DFT results

DFT-r2SCAN gives monoclinic Na$_{3}$La$_{2}$TiS$_{6}$ [C2/m, #12] a conduction-band effective mass of 3.00 m₀.

DFT-r2SCAN gives monoclinic BaPdO(AsO$_{4}$) [C2/c, #15] a conduction-band effective mass of 0.55 m₀.

DFT-r2SCAN predicts that CsHgCdF6 [C2/m] has a conduction-band effective mass of 21.00 m₀.

DFT-r2SCAN predicts that Cs2MgH4 [Pnma] has a conduction-band effective mass of 0.76 m₀.

DFT-r2SCAN gives Sr2ZnO3 [C2/c] a conduction-band effective mass of 0.39 m₀.

DFT-r2SCAN gives Cs2SrV2O7 [C2/c] a conduction-band effective mass of 5.80 m₀.

r2SCAN+rVV10 predicts that monoclinic TlCaPO$_{4}$ [P2$_{1}$/m, #11] has a conduction-band effective mass of 0.81 m₀.

DFT-r2SCAN predicts that orthorhombic lithium orthothiostannate [Pnma, #62] has a conduction-band effective mass of 1.00 m₀.

DFT-r2SCAN predicts that monoclinic Ce$_{2}$MgN$_{2}$Se$_{2}$ [C2/m, #12] has a conduction-band effective mass of 23.00 m₀.

DFT-r2SCAN gives Ag2RuF6 [P42/mnm] a conduction-band effective mass of 16.00 m₀.

DFT-r2SCAN predicts that tetragonal CuAlGeSe$_{4}$ [I$\bar{4}$, #82] has a conduction-band effective mass of 0.40 m₀.

r2SCAN+U predicts that rhombohedral ScGaCr$_{2}$O$_{6}$ [R3, #146] has a conduction-band effective mass of 2.10 m₀.